Simulation summary

According to r²SCAN+rVV10, a Pt atom (bonded to 8 C) of intact adsorbed Pt(MeCp)Me3 on bare, unpassivated amorphous InGaZnO4 (adsorbate coverage of 0.86 per nm²) (remark: one small patch, and a learned potential made the glass) has a shortest Pt–C bond length of 2.04 Å, a longest Pt–C bond length of 2.38 Å and a vertical position with respect to the top non-H surface atom prior to adsorption of 2.8 Å.